Co(iPr-dad)2 adsorbed on Si-terminated CoSi2(111) precovered with 0.7 iPr-dad per nm², 1.49 nm² cell, iPr-dad: 1,4-diisopropyl-1,4-diazabutadiene by rev-vdW-DF2 (remark: this method missed its lab check on clean surfaces) → adsorption energy (negative if bound) -1.27 eV, change in adsorption energy from the clean surface (positive if weaker) 0.23 eV
adsorbed Al(CH3)3 on iPr-dad-precovered (1.2 nm⁻²) Al/Ni-terminated NiAl(110), 1.64 nm² cell, iPr-dad: 1,4-diisopropyl-1,4-diazabutadiene by optB88-vdW//rev-vdW-DF2 (remark: the same calculation in rev-vdW-DF2 missed its lab check on clean surfaces) → adsorption energy (negative if bound) -1.17 eV
Hf(NMe2)4 adsorbed on TiN(111), with a full layer of F in the places of the next N, coverage 1.08 per nm², intact by rev-vdW-DF2 (remark: not checked against measurements; an idealized termination) → adsorption energy (negative if bound) -0.59 eV
CH4 adsorbed on bare TiC(100), coverage 0.82 per nm², intact by rev-vdW-DF2 (remark: the same calculation in r2SCAN+rVV10 missed its lab check) → adsorption energy (negative if bound) -0.16 eV
N2H4 adsorbed on bare hexagonal La2O3(0001), coverage 0.83 per nm², intact by r2SCAN+rVV10 in VASP → adsorption energy (negative if bound) -0.86 eV
Zn(C2H5)2/Cu(110) (clean surface), coverage 0.93 per nm², intact by rev-vdW-DF2 (remark: the same calculation in r2SCAN+rVV10 missed its lab check) → adsorption energy (negative if bound) -1.43 eV
SiH2I2 adsorbed on fluorinated anatase TiO2(101), with 5.2 terminal F and 5.2 bridging F per nm², coverage 0.86 per nm², intact by HSE06-D3//r2SCAN+rVV10 (remark: not checked against measurements; at best metastable, as a reacted form is lower in r2SCAN+rVV10) → adsorption energy (negative if bound) -0.66 eV
SiH2Cl2 adsorbed on bare Ag(111), coverage 0.87 per nm², intact by r2SCAN+rVV10 (remark: this method missed its lab check) → adsorption energy (negative if bound) -0.48 eV
PH3 on the clean TiO2-terminated tetragonal SrTiO3(001) surface, coverage 0.83 per nm², intact by rev-vdW-DF2//r2SCAN+rVV10 (remark: not checked against measurements; the real surface's reconstruction is left out) → adsorption energy (negative if bound) -0.61 eV
cyclo[CH2CH2CH2CH2CH2CH2]* on C49-TiSi2(021), Si termination, indexed with a < c < b by optB88-vdW//rev-vdW-DF2 (remark: the same calculation in rev-vdW-DF2 missed its lab check) → adsorption energy (negative if bound) -0.51 eV, formation energy (against CH4(g) and H2(g)) 3.32 eV
SiH3CH3 on Ni-terminated δ-Ni2Si(100) (b < a < c setting) with 5.7 Cl nm⁻² preadsorbed, 1.05 nm² cell by RPBE//rev-vdW-DF2 (remark: the same calculation in rev-vdW-DF2 missed its lab check on clean surfaces) → adsorption energy (negative if bound) -0.53 eV
NH2 adsorbed on β-Si3N4(10-10) with 4.5 NH2 and 4.5 NH per nm², coverage 0.76 per nm², intact by HSE06-D3//r2SCAN+rVV10 (remark: not checked against measurements) → adsorption energy (negative if bound) -0.41 eV
Rh(CH2CHCH2)(CO)2 on NH-precovered Rh(111) (6.0 NH/nm²), 1.01 nm² cell by rev-vdW-DF2 (remark: this method missed its lab check on clean surfaces; the layer rearranges into a higher form than its reference, and a lower one may exist) → adsorption energy (negative if bound) -2.38 eV, change in adsorption energy from the clean surface (positive if weaker) 0.89 eV
MoO2Cl2 adsorbed on fluorinated rutile GeO2(110) with 5.6 terminal and 5.6 bridging F per nm², coverage 0.93 per nm², intact by RPBE-D3//r2SCAN+rVV10 (remark: not checked against measurements; depends on the slab's thickness; at best metastable, as a reacted form is lower in r2SCAN+rVV10) → adsorption energy (negative if bound) -0.39 eV
CoCp2 adsorbed on aminated monoclinic HfO2(001), with 3.8 bridging NH2 and 3.8 bridging OH per nm², coverage 0.95 per nm², intact by r2SCAN+rVV10 (remark: not checked against measurements; the surface is metastable, as it has a lower form) → adsorption energy (negative if bound) -0.68 eV
Al(C2H5)3 adsorbed on Al/Sc-terminated Al3Sc(111) precovered with 2.5 Me-amd per nm², 2.03 nm² cell, Me-amd: N,N'-dimethylacetamidinate by rev-vdW-DF2 (remark: this method missed its lab check on clean surfaces; the layer rearranges into a higher form than its reference, and a lower one may exist) → adsorption energy (negative if bound) -0.79 eV
SiH(NMe2)3 adsorbed on hydroxylated rutile SnO2(110), with 4.7 terminal OH and 4.7 bridging OH per nm², coverage 0.78 per nm², intact by rev-vdW-DF2//r2SCAN+rVV10 (remark: not checked against measurements; depends on the slab's thickness; at best metastable, as a reacted form is lower in r2SCAN+rVV10) → adsorption energy (negative if bound) -0.70 eV
TaCl5 adsorbed on Ge(100)-(2×1), with one OH and one H on each dimer, and every OH on the same side of the row, coverage 0.78 per nm², intact by ωB97M-V//r2SCAN+rVV10 (remark: not checked against measurements; a bond of the surface opens) → adsorption energy (negative if bound) -2.16 eV
MgCp2 adsorbed on 4H-SiC(0001), with one H on each top Si atom, coverage 1.02 per nm², intact by r2SCAN+rVV10 (remark: not checked against measurements) → adsorption energy (negative if bound) -0.37 eV
CH3F adsorbed on Ir(100) by r2SCAN+rVV10//rev-vdW-DF2 (remark: the same calculation in rev-vdW-DF2 missed its lab check) → adsorption energy (negative if bound) -0.34 eV, formation energy (against CH4(g), HF(g) and H2(g)) 0.86 eV
TaF5 on Al-terminated Al3Ta(110) with 17.2 preadsorbed Al atoms per nm², 1.4 nm² cell by r2SCAN+rVV10//rev-vdW-DF2 (remark: the same calculation in rev-vdW-DF2 missed its lab check on clean surfaces) → adsorption energy (negative if bound) -1.11 eV, change in adsorption energy from the clean surface (positive if weaker) 1.46 eV
Si3H8/N(CH3)2-covered tetragonal MoSi2(112) (Si-terminated, 4.0 N(CH3)2/nm²), 1.24 nm² cell by RPBE//rev-vdW-DF2 (remark: the same calculation in rev-vdW-DF2 missed its lab check on clean surfaces) → adsorption energy (negative if bound) 0.35 eV, change in adsorption energy from the clean surface (positive if weaker) 0.07 eV
Pt(111) with adsorbed SiF2 by rev-vdW-DF2 (remark: this method missed its lab check) → adsorption energy (negative if bound) -3.31 eV, formation energy (against HF(g), SiH4(g) and H2(g)) -4.41 eV
CH3 adsorbed on a RuAl(100) slab, Al-terminated and precovered with 2.5 EtCp per nm², 1.61 nm² cell by r2SCAN+rVV10//rev-vdW-DF2 (remark: the same calculation in rev-vdW-DF2 missed its lab check on clean surfaces; the layer rearranges into a higher form than its reference, and a lower one may exist; the search may have missed a lower arrangement of the layer) → adsorption energy (negative if bound) -1.70 eV